Calculated properties

Compound; Space group; System; Theory; Remark; Substitution energy [eV]
Hf2Zr4CN5; Pmmm; As at the N position (site 1 of 3), 1 out of 20; r2SCAN; doubtful; 4.7
CsGaSe2; C2/c; In at the Ga position, 1 out of 8; PET-OMat-S (machine-learned potential); -; 0.3
Zr3IrRhAuZn3; P3; Fe at the Ir position, 1 out of 6; PET-OMat-S (machine-learned potential); -; 1.6
Ga8PAs7; Cm; Si substituting for Ga (site 2 of 8), 1 in 16; HSE06; doubtful; 1.8
MnGe2; I4/mcm; Co at the Mn position, 1 out of 8; PBEsol; -; -0.1
SnGe3Si10; R3m; Sb substituting for Ge (site 2 of 3), 1 in 9; optB88-vdW; doubtful: it includes the strain energy of another functional's geometry; 1.3
CdZn3Se4; P-4m2; P at the Se position (next to 4 Zn), 1 out of 16; vdW-DF2; doubtful: it includes the strain energy of another functional's geometry; 1.7
Pt3In2; P63/mmc; Ge at the In position (site 1 of 3), 1 out of 16; mBEEF; doubtful: it includes the strain energy of another functional's geometry; 0.3
Zr6GaBi; Pm-3; Hg substituting for Ga, 1 in 4; r2SCAN; -; 0.3
Mg2ZrTiN4; P2/m; Sc at the Zr position, 1 out of 4; PET-MAD-S 1.6+D3(BJ) (machine-learned potential); -; 0.3
Sc2ZrNi4Si4; Immm; Pb at the Si position (6-fold site), 1 out of 16; HSE06; -; 2.6
In5GaAs3Sb3; Pmm2; Si at the In position (site 5 of 5), 1 out of 10; r2SCAN; doubtful; 1.4
La4Ti3O12; R-3; Y at the La position (6-fold site), 1 out of 12; PET-OMat-S+D3(BJ) (machine-learned potential); -; 0.2
zinc silicate-II; -; Be at the Si position, 1 out of 6; r2SCAN; -; 6.0
Cr3GeC; Cmcm; Si substituting for Ge, 1 in 6; PBEsol; -; -0.6
LiZrPdIn; F-43m; Hg at the In position, 1 out of 8; HSE06; doubtful: it includes the strain energy of another functional's geometry; 1.2
RbKNaSb; P-3m1; As at the Sb position, 1 out of 8; PBEsol+D3(BJ); doubtful: it includes the strain energy of another functional's geometry; 0.3
Ca2SnGeSe4; P2/m; Li at the Ge position, 1 out of 4; PBEsol; -; -1.5
anti-NiAs-type niobium nitride; -; As at the Nb position, 1 out of 24; PBEsol; -; 5.0
Y3ScO; R-3m; C at the O position, 1 out of 7; HSE06; -; 4.9
Ga4NP3; R3m; Si at the P position (site 2 of 3), 1 out of 12; HSE06; doubtful: it includes the strain energy of another functional's geometry; 2.2
K2HgSnSe4; I-42m; Au at the Hg position, 1 out of 4; mBEEF; doubtful: it includes the strain energy of another functional's geometry; 1.3
Y2AuCuSi2; P-6m2; Zn at the Cu position, 1 out of 4; r2SCAN; -; 0.1
Ba6SSe5; C2/m; Cl at the Se position (site 2 of 3), 1 out of 20; PET-OMat-S (machine-learned potential); -; -0.6